DFT-r2SCAN predicts that Os$_3$MnLi in P-3m1 has a formation enthalpy of 0.04 eV/atom.
DFT-r2SCAN predicts that Ti5VCrBi in P4/mmm has a formation enthalpy of 0.02 eV/atom.
DFT-r2SCAN predicts that Cu2TaO4 in P-1 has a formation enthalpy of -1.83 eV/atom.
DFT-r2SCAN gives CaLaO2 in I41/amd a formation enthalpy of -3.02 eV/atom.
r2SCAN+rVV10 gives PtSi$_2$As$_4$ in R-3 a formation enthalpy of -0.29 eV/atom.
DFT-r2SCAN gives Ni16O31F in P3m1 a formation enthalpy of -0.90 eV/atom.
DFT-r2SCAN predicts that InYN$_2$ in P3m1 has a formation enthalpy of -1.00 eV/atom.
r2SCAN+rVV10 predicts that Ti$_4$CO$_2$ in R-3m has a formation enthalpy of -2.00 eV/atom.
DFT-HSE06 gives ordered Ga$_{0.75}$Al$_{0.25}$N in P6$_3$mc a formation enthalpy of -0.80 eV/atom.
DFT-r2SCAN gives HfO in P-62m (no spin) a formation enthalpy of -2.79 eV/atom.
r2SCAN+rVV10 predicts that AlGa$_2$SbTe$_6$ in P1 has a formation enthalpy of -0.33 eV/atom.
r2SCAN+U predicts that CoO in Ama2 has a formation enthalpy of -1.08 eV/atom. Experimentally, CoO (cubic, Fm-3m) has a formation enthalpy of -239.3 kJ/mol (298 K).
DFT-r2SCAN gives YInB$_2$O$_6$ in R-3 a formation enthalpy of -2.82 eV/atom.
r2SCAN+rVV10 predicts that Fr2SrCaBi2 in Pmc21 has a formation enthalpy of -0.84 eV/atom.
DFT-r2SCAN gives Cu8Si in Fm-3m a formation enthalpy of -0.01 eV/atom.
DFT-r2SCAN gives Ni$_2$CoLi in Fm-3m a formation enthalpy of 0.11 eV/atom.
r2SCAN+U predicts that CoRh3O6 in R-3m has a formation enthalpy of -1.06 eV/atom.
DFT-r2SCAN predicts that MgLiCsH$_4$ in Cm has a formation enthalpy of -0.34 eV/atom.
r2SCAN+U predicts that Mo$_2$O$_3$ in Fddd has a formation enthalpy of -1.82 eV/atom.
r2SCAN+rVV10 gives SiO2 in I-42d a formation enthalpy of -3.04 eV/atom. When SiO2 (alpha, P3121) is measured, the formation enthalpy is -910.94 kJ/mol (298 K).
DFT-r2SCAN predicts that TcNi2B2 in Pnnm has a formation enthalpy of -0.28 eV/atom.
DFT-r2SCAN gives Ti2Co3RhIn2 in P42/mcm a formation enthalpy of -0.39 eV/atom.
r2SCAN+rVV10 gives RhOSe in P-3m1 a formation enthalpy of -0.45 eV/atom.
r2SCAN+rVV10 gives OsCr$_3$O$_6$F$_2$ in P2$_1$2$_1$2 a formation enthalpy of -2.21 eV/atom.